decomposition of surface-bound N₂O to surface-bound NO and N on Ru(0001) with 4.9 coadsorbed C₂H₅ per nm², slab cell with a surface area of 1.02 nm² / harmonic transition-state theory on r2SCAN+rVV10//rev-vdW-DF2 (remark: the same calculation in rev-vdW-DF2 missed its lab check on clean surfaces' barriers; the layer has a lower arrangement that the search missed; the layer rearranges into a higher form than its reference, and a lower one may exist; the search may have missed a lower arrangement of the layer) / log10(k_f/s⁻¹) at 200 °C 11.2 / log10(k_f/s⁻¹) at 300 °C 11.6 / log10(k_f/s⁻¹) at 400 °C 11.8 / lg(k_rev/s⁻¹) at 300 °C, site-normalised, unit coverages -8.3
anatase titanium dioxide, substitutional Co on the Ti site (Co_Ti), M_tot = 2 μ_B at q = +1, M_tot = 1 μ_B at q = 0 / DD-r2SCAN (remark: the same atoms are lower as another defect; the host itself traps this carrier about as well) / (+/0) level relative to the valence band maximum 1.06 eV / (+/0) level's depth below the conduction band minimum 2.91 eV
pentakis(dimethylamino)tantalum on bare copper (100), adsorbed as the whole molecule, 0.99 per square nanometre / r2SCAN+rVV10 / shortest H(adsorbate)-Cu(surface) bond length 2.09 angstrom / largest-magnitude change in Ta-N bond length on adsorption (signed) 0.024 angstrom / largest-magnitude change in C-H bond length on adsorption (signed) 0.018 angstrom
4H-SiC [P63mc], B on C's site next to Mg on Si's site, 4H polytype, charge -2, spin 1/2, on the quasi-cubic site of C and the quasi-cubic site of Si, about C3v symmetry, nucleus: Si with 4 C at 1.82 to 1.91 Å, 4.95 Å from the atom with the most spin, mean of 3 alike / DD-PBE0 on HSE06 geometries / spin-up minus spin-down electron count in the atom's Voronoi cell 0.005 electrons
monoclinic zirconia [No. 14], substitutional Ge on the Zr site paired with substitutional Hf on the Zr site (Ge_Zr–Hf_Zr), charge +1, spin 1/2, about C1 symmetry, nucleus: Ge with 6 O at 1.85 to 2.15 Å, part of the defect, 2.88 Å from the atom with the most spin / PBEsol on HSE06 geometries (remark: the isotropic part lacks core polarization) / isotropic ⁷³Ge hyperfine constant 0.58 MHz / anisotropic ⁷³Ge hyperfine coupling constant b (A∥ = a + 2b) -0.09 MHz
cubic zinc telluride, substitutional N on the Te site (N_Te), [defect] = 1×10²⁰ cm⁻³, q = -1, ignoring scattering from mobile carriers / PBEsol (partly with r2SCAN force constants) + T-matrix and Boltzmann transport (remark: the same calculation in r2SCAN missed its lab check on dopants that give free carriers; the defect's scattering is probably a little low) / mean inverse phonon lifetime at 0.5 THz from defect-induced force-constant changes alone 0.064 ns⁻¹ / mean inverse phonon lifetime at 1 THz from defect-induced force-constant changes alone 2.5 ns⁻¹ / mean inverse phonon lifetime at 1.5 THz from defect-induced force-constant changes alone 34 ns⁻¹ / mean inverse phonon lifetime at 2 THz from defect-induced force-constant changes alone 81 ns⁻¹
monoclinic hafnium oxide [No. 14], substitutional Ca on the Hf site paired with substitutional N on the O site (Ca_Hf–N_O), charge -2, spin 1/2, on the O site with 4 Hf at a mean 2.20 Å, about C1 symmetry, nucleus: O with 3 Hf at 2.04 to 2.17 Å, 2.77 Å from the atom with the most spin / HSE06 / principal component of A(¹⁷O) with the smallest absolute value -3.80 MHz / ¹⁷O HFC principal value A_ii (second largest in magnitude) -3.96 MHz / ¹⁷O HFC principal value A_ii (greatest in magnitude) -20.6 MHz / core contribution to the ¹⁷O Fermi contact term 4.43 MHz
the product complex of the gas-phase protolysis TaCp(CO)4 + N2H4 → Ta(NH2NH)(CO)4 + CpH, singlet / ωB97X-D3(BJ) / Ta–C distance (bond broken in the reaction) 2.95 angstrom / Mayer bond order (MBO) of the Ta–C bond cleaved during the reaction 0.34 / H–N distance (bond broken in the reaction) 2.66 angstrom / Mayer bond order (MBO) of the H–N bond cleaved during the reaction 0.00 / tantalum–nitrogen distance for the bond that the reaction forms 2.09 angstrom / Ta-N MBO (bond formed on reaction) 1.30
amorphous ternary oxide containing indium and zinc in a mole ratio of 2 to 1, In atom (neighbours O at 2.07, 2.07, 2.08, 2.09 and 2.18 Å; nearest metal Zn at 3.22 Å; 2.63 Å from the defect) at interstitial H (charge +1; as a hydroxyl; nearest metals Zn at 2.4 Å, In at 2.6 Å, In at 2.7 Å, In at 2.7 Å and Zn at 3.0 Å) / LAK ΔSCF on r2SCAN geometries (remark: not checked against measurements; a learned potential made the glass; includes a lasting rearrangement of the glass; without the cell's charged background, about 0.2 eV higher per unit of positive charge) / In 3d core-level shift (CLS) from the mean In binding energy in the pristine film -0.15 eV
a single Bi adatom at a B step (with a triangular microfacet) of Hf(0001) / PBEsol (remark: the same calculation in r2SCAN+rVV10 missed its lab check on barriers) / upper-terrace diffusion barrier (hopping) 0.111 eV / barrier to adatom hopping along the ascending step edge, on the lower terrace side 0.275 eV / descent saddle-point energy for the hop mechanism, relative to the upper-edge adsorption site 0.695 eV / additional step-edge barrier for hopping down, taken as descent saddle energy minus terrace saddle energy 0.663 eV / step-edge exchange barrier for downward transport, referenced to the adatom at the upper edge 0.186 eV / Ehrlich–Schwöbel barrier via atomic exchange (saddle-point energy at the step minus that on the terrace) 0.154 eV
aluminum nitride [No. 186], cleavage along a (101̄0) plane doped with Ge at Al sites, hexagonal wurtzite, germanium sheet concentration 1.62 atoms per nm² or 1 for every 4 primitive 2D cells, uncharged cell, split between atomic planes spaced 1.79 Å, each surface exposing both Al and N / PBEsol on rescaled r2SCAN geometries (remark: not checked against measurements; may depend on the slab's thickness) / segregation energy per Ge atom from the bulk to the relaxed fracture surface (negative for an embrittler) -2.72 eV / relaxed (W_sep − W_sep,pure)/W_sep,pure -15.0 % / relaxed cleavage energy (sum over both faces) 3.99 J/m2
cation-deficient wurtzite ZnO with 6.25% of cation sites vacant to compensate Y on 12.5% of cation sites, stress-free, Zn₃₉Y₆O₄₈ SQS supercell, one configuration / r2SCAN (remark: the same calculation in HSE06 missed its lab check) / calculated electronic band gap (counting any defect levels) 1.28 eV
alpha-quartz SiO2 [P3221], interstitial K, charge 0, spin 1/2, about C1 symmetry / DD-PBE0 on HSE06 geometries (remark: this charge is never the stable one) / spin population summed over all K atoms 0.00 electrons / spin population summed over all O atoms 0.39 electrons / spin population summed over all Si atoms 0.60 electrons
hydrogen abstraction from H₂O* by hfac* yielding OH* and Hhfac* on the (100) face of iridium, Hhfac: hexafluoroacetylacetone (enol), hfac: hexafluoroacetylacetonate / harmonic transition-state theory on optB88-vdW//rev-vdW-DF2 (remark: the same calculation in rev-vdW-DF2 missed its lab check on barriers; a lower minimum lies just before the saddle) / log10 k_fwd (s⁻¹ per site, unit coverages) at 200 °C 9.6 / log10 k_fwd (s⁻¹ per site, unit coverages) at 300 °C 9.8 / log10 k_fwd (s⁻¹ per site, unit coverages) at 400 °C 9.9
α-alumina, substitutional Mg on the Al site paired with substitutional Si on the Al site (Mg_Al–Si_Al), most stable configuration of each charge state / DD-r2SCAN (remark: the supercell may bias an open shell's anisotropy; not checked against measurements) / biaxial strain coefficient of the formation energy ((001) plane, tensile strain positive) in charge state +1, Fermi energy at the valence-band maximum 0 meV/% / strain derivative of the defect formation energy for uniaxial stress along [100] (tensile strain positive), charge state +1, E_F at the VBM, minimum over defect orientations -7 meV/% / max ∂E_form/∂ε for [100] uniaxial stress, tension positive, maximum taken over orientations, charge state q = +1, ε_F = VBM 14 meV/%
the transition state in the aqueous oxidation of the Si-H bond of Si-H on the dimer of a nine-atom cage cut from Si(100) and capped with H (a cluster model of silicon) by peracetic acid, 3 further explicit waters, etchant at 1 mol/L, one-step oxidation; at this point: Si-O forms, H-O forms, Si-H breaks, O-O breaks and H transfer / ωB97M-V/SMD//B3LYP-D4 / Wiberg bond index of the Si–H bond to the leaving group 0.66 / charge of the central Si in Knizia's intrinsic atomic orbital scheme 0.40 e / q_IAO(leaving H) -0.10 e / bond order (Wiberg) of the nascent Si–O bond 0.44
rutile germanium dioxide [No. 136], Au hopping between interstitial positions, path: the lowest for long-range travel along one line, charge +3 / r2SCAN (remark: not checked against measurements) / E_mig 0.94 eV / activation volume for migration (positive when the barrier increases with pressure) 2.9 Å^3 / strain derivative of the migration barrier for biaxial strain in the (001) plane (tensile positive) -367 meV/% / dE_m/dε (uniaxial stress ∥ [100], tensile ε > 0) -97 meV/%
vacuum-separated Hf₀.₅Zr₀.₅O₂ (101) slab containing 6 cation planes and constructed from the tetragonal structure (space group P42/nmc), indexed with a 3.6 × 3.6 × 5.2 Å unit cell, Hf and Zr alternating plane by plane, unpassivated faces, 2 Y at Hf sites plus 1 vacant O site per 45 Å² cell, dopants in the outermost cation layer / r2SCAN+rVV10 (remark: not checked against measurements; the doped film is only metastable) / average change in bond vectors upon doping, cation layer 1 counted from the surface near the dopants 0.40 angstrom / average change in bond vectors upon doping, cation layer 2 counted from the surface near the dopants 0.42 angstrom / average change in bond vectors upon doping, cation layer 3 counted from the surface near the dopants 0.10 angstrom / average change in bond vectors upon doping, cation layer 4 counted from the surface near the dopants 0.03 angstrom / average change in bond vectors upon doping, cation layer 5 counted from the surface near the dopants 0.01 angstrom / average change in bond vectors upon doping, cation layer 6 counted from the surface near the dopants 0.01 angstrom
adsorbed MoBr₄ on Si-terminated Mo₅Si₃(110) / detailed balance with unit sticking on rev-vdW-DF2 (remark: this method missed its lab check on binding energies; some starts fell apart, so it may be short-lived) / log10 of the desorption rate constant in s⁻¹ at 200 °C -14.7 / log10 of the desorption rate constant in s⁻¹ at 300 °C -9.0 / log10 of the desorption rate constant in s⁻¹ at 400 °C -5.1
reaction Hf(MeCp)(NH3)* → Hf(NH3)* + (MeCp)* on Hf/N-terminated HfN(100) / RPBE//rev-vdW-DF2 (remark: this method puts whole depositions too far uphill) / reaction energy for separately adsorbed reactants and products 0.97 eV
am-Ga₂O₃, O atom (bonded to 3 Ga; 2.83 Å from the defect) at an O vacancy holding one H (charge -1; as H on metal; the missing O was bonded to 3 Ga; nearest metals Ga at 1.4 Å, Ga at 1.7 Å, Ga at 2.1 Å, Ga at 3.1 Å and Ga at 3.5 Å) / r2SCAN (remark: such values missed their lab check; a learned potential made the glass; metals trap two of the electrons) / NQCC C_Q for ¹⁷O 5.05 MHz / asymmetry η_Q of the quadrupole coupling tensor 0.46
amorphous In-Ga-Zn oxide (In:Ga:Zn = 3:2:1), O atom (bonded to 2 In and 1 Zn; to 3 In and 1 Zn without the defect; 3.74 Å from the defect) at an O vacancy (charge 0; the missing O was bonded to 1 In, 1 Ga and 1 Zn; nearest metals In at 1.8 Å, Ga at 2.5 Å, Zn at 2.6 Å, Zn at 2.7 Å and In at 3.3 Å) / r2SCAN (remark: such values missed their lab check; a learned potential made the glass; it may ionize in a larger cell) / NQCC C_Q for ¹⁷O 2.96 MHz / asymmetry η_Q of the quadrupole coupling tensor 0.64
amorphous indium gallium zinc oxide with an atomic ratio of In:Ga:Zn = 1:2:1, O atom (bonded to 1 In and 2 Ga; to 1 In, 2 Ga and 1 Zn without the defect; 2.12 Å from the defect) at an O vacancy holding one H (charge +1; as H on metal; the missing O was bonded to 1 In and 2 Ga; nearest metals Ga at 1.8 Å, Ga at 2.2 Å, In at 3.3 Å, In at 3.4 Å and Ga at 3.5 Å) / LAK on r2SCAN geometries (remark: such values missed their lab check; a learned potential made the glass) / NQCC C_Q for ¹⁷O -3.77 MHz
OH-modified Si(111) with one Si–OH bond at every surface Si atom, band of the Hf-Cl stretch of Cl bonded to Hf (mixed with the motion of the slab's own bonds; 2 modes per cell) at the reacting site after the step O-H* + HfCl4 → O-HfCl3* + HCl, 1.2 nm² per periodic cell / r2SCAN+rVV10 (remark: an idealized termination; the product may have lower forms) / average length of the stretching bonds 2.361 angstrom / Cartesian IFC between the bonded atoms in the bond direction 11.4 eV/Å²
substrate-free film of 7 cation layers cut parallel to (0001) from a wurtzite-type AlN crystal (P63mc), 2×2 cell, 3 OH⁻ on the positive face and 3 H⁺ on the negative face, 1 La substituting Al per 33 Å² cell, dopants in the middle layers / r2SCAN+rVV10 (remark: not checked against measurements) / average bond-vector distortion on doping, cation layer 1 counted from the P⁺ face 0.04 angstrom / average bond-vector distortion on doping, cation layer 2 counted from the P⁺ face 0.09 angstrom / average bond-vector distortion on doping, cation layer 3 counted from the P⁺ face 0.18 angstrom / average bond-vector distortion on doping, cation layer 4 counted from the P⁺ face 0.21 angstrom / average bond-vector distortion on doping, cation layer 5 counted from the P⁺ face 0.07 angstrom / average bond-vector distortion on doping, cation layer 6 counted from the P⁺ face 0.02 angstrom
the reaction TiCpCl3* + SiCl3* → TiCpCl2* + SiCl4* on Si/Ti-terminated Ti5Si3(0001) / rev-vdW-DF2 (remark: this method puts whole depositions too far uphill; the program warned about an electronic state; an adsorbate's ring lies on the surface, and has nearly left its metal) / reaction energy for separately adsorbed reactants and products -0.17 eV
amorphous ternary oxide containing gallium and zinc in a mole ratio of 5 to 1, O atom (neighbours Ga at 1.85 Å (which has 4 O), Ga at 1.87 Å (4 O), Zn at 2.00 Å (4 O); 2.5 Å from the defect) at an O vacancy holding one H (charge +1; as H on metal; the missing O was bonded to 2 Ga and 1 Zn; nearest metals Ga at 1.7 Å, Zn at 2.0 Å, Ga at 2.5 Å, Ga at 2.8 Å and Ga at 3.2 Å) / LAK ΔSCF on r2SCAN geometries (remark: not checked against measurements; a learned potential made the glass; without the cell's charged background, about 0.2 eV higher per unit of positive charge) / O 1s core-level shift (CLS) from the mean O binding energy in the pristine film 0.42 eV
ordered Hf₀.₅Zr₀.₅O₂ [No. 7], substitutional N on the O site (N_O), 1Hf+2Zr-coordinated O site (mean 2.11 Å), net spin polarization 0 μB in the +3 charge state and 1 μB in the +2 charge state, +2 state taken in its metastable configuration / r2SCAN + one-dimensional multiphonon theory with HSE06 coupling (remark: it has rearranged away from the named sites; the carrier changes its orbital on the way; one vibration describes it poorly; the host also self-traps holes; such values missed their lab check badly, and real capture can be far faster) / direct multiphonon-emission cross section for valence-band hole capture at 300 K, q = +2 1e-23 cm²
the gas-phase oxidative addition Ru(C6H6) + CH4 → RuH(C6H6)(CH3) / PBE0-D3(BJ)//ωB97X-D3(BJ) (ωB97X-V for some structures) (remark: the same calculation in ωB97M-V missed its lab check on activation energies; spin-contaminated; a lower saddle may exist; a far lower saddle may exist) / enthalpy of the singlet transition state for step 1 of 2 relative to the separated reactants at 298 K 6.9 kJ/mol
Al₇BN₈ [No. 8], substitutional Ti on the Al site (Ti_Al), chemically ordered alloy, 4b site, 4 N neighbors, mean bond length 1.90 Å / DD-RSH-CAM (remark: less sure for a partly filled d or f shell; a charge may not be stable; the carriers may be the host's own; this method missed its lab check) / (2−/4−) level's depth below the conduction band minimum 0.11 eV
cubic boron arsenide, substitutional Sn on the B site (Sn_B), most stable configuration of each charge state / r2SCAN (remark: not checked against measurements) / Ω_rel at q = 0 24.2 Å^3 / rate of change of formation energy with (001) in-plane biaxial tensile strain at charge 0 -326 meV/% / formation energy change per unit tensile strain under [110] uniaxial stress, defect charge 0 -161 meV/%
AlCl/RhAl(110) adsorption system (Al/Rh-terminated, 5.9 Al(CH₃)/nm² preadsorbed), slab cell with a surface area of 1.01 nm² / rev-vdW-DF2 / Bader charge on the adsorbate (net) 0.89 e / work function change upon adsorption, ΔΦ 0.10 eV / highest-frequency harmonic mode of the adsorbate 475 cm⁻¹